Calculated properties

formula, system, theory, remark, DOS near EF (about ±0.2 eV) [states/eV per atom]
TaAs2 (tantalum diarsenide), "film, in (101) orientation,, ca. 10 Å thick, outermost arsenic exchanged for phosphorus", HSE06, -, 0.353
Hf2NbGa, "film, in (110) orientation,, ca. 7 Å thick, outermost gallium exchanged for zinc", HSE06, doubtful, 0.765